Computed values

HSEsol run on Sc3VC2P2 (space group P-3m1) finished: density of states within about 0.4 eV of the Fermi level = 0.305 states/eV per atom
TASK run on orthorhombic Ta4IrCu3Al4 (space group Amm2, #38), at a pressure of 10 GPa finished: density of states within about 0.4 eV of the Fermi level = 0.462 states/eV per atom
PBEsol run on monoclinic Ca4PtAg (space group C2/c, #15), (001) in-plane biaxial strain of +2.4%, no out-of-plane cell relaxation finished: density of states within about 0.4 eV of the Fermi level = 0.655 states/eV per atom, energy relative to the unstrained cell = 6.536 meV/atom, mean in-plane stress, positive in tension = 1.624 GPa
optB86b-vdW run on orthorhombic CoNi7B4 (space group Cmm2, #35) finished: density of states within about 0.4 eV of the Fermi level = 0.727 states/eV per atom, spin polarisation near the Fermi level = -7.60 %, largest spin moment on one atom = 0.500 μB
WC run on orthorhombic TaPtSi (space group Pnma, #62) finished: density of states within about 0.4 eV of the Fermi level = 0.522 states/eV per atom
rev-vdW-DF2 run on Ag8In3Sn (space group R3m), +3% uniaxial strain along [0001] (remark: doubtful) finished: density of states within about 0.4 eV of the Fermi level = 0.359 states/eV per atom
PBEsol run on Ag2BiSbSe4 (space group Cmme) finished: density of states within about 0.4 eV of the Fermi level = 0.217 states/eV per atom
PBEsol run on hexagonal Ti3C2As (space group P63/mmc, #194), (10-10) in-plane biaxial strain of -2% finished: density of states within about 0.4 eV of the Fermi level = 0.405 states/eV per atom, energy relative to the unstrained cell = 9.187 meV/atom, mean in-plane stress, positive in tension = -6.793 GPa
AM05 run on rhombohedral SrPd4O8 (space group R-3m, #166), (0001) in-plane biaxial strain of +3%, no out-of-plane cell relaxation (remark: doubtful: the average over energy may be far from the value at the Fermi level itself, and can even change the other way) finished: density of states within about 0.4 eV of the Fermi level = 0.732 states/eV per atom
HISS run on monoclinic BaPdGa (space group P21/c, #14), lattice fixed to that of CaPdGa finished: density of states within about 0.4 eV of the Fermi level = 0.405 states/eV per atom
HSE06 run on orthorhombic YLu2Sc3Pd6 (space group Immm, #71), ε_[001] = -0.5%, uniaxial finished: density of states within about 0.4 eV of the Fermi level = 0.500 states/eV per atom, energy relative to the unstrained cell = 0.140 meV/atom, uniaxial stress, positive in tension = -0.495 GPa
r2SCAN run on tetragonal HfCoPdIn (space group P42/mmc, #131) (remark: doubtful) finished: density of states within about 0.4 eV of the Fermi level = 0.397 states/eV per atom, spin polarisation near the Fermi level = 9.42 %, largest spin moment on one atom = 1.530 μB
rev-vdW-DF2 run on Pt5Se9Te (space group Cm), -3.6% uniaxial strain along [001], other dimensions held finished: density of states within about 0.4 eV of the Fermi level = 0.322 states/eV per atom, energy relative to the unstrained cell = 11.75 meV/atom, uniaxial stress, positive in tension = -5.037 GPa
PBEsol run on Ti6Co5Fe (space group Immm) finished: density of states within about 0.4 eV of the Fermi level = 1.013 states/eV per atom, spin polarisation near the Fermi level = 18.06 %, largest spin moment on one atom = 0.807 μB
PBEsol run on Sr4La4Sb3As (space group Amm2) finished: density of states within about 0.4 eV of the Fermi level = 0.790 states/eV per atom
mBEEF run on Sn2Re2S3Te5 (space group P3m1) finished: density of states within about 0.4 eV of the Fermi level = 0.681 states/eV per atom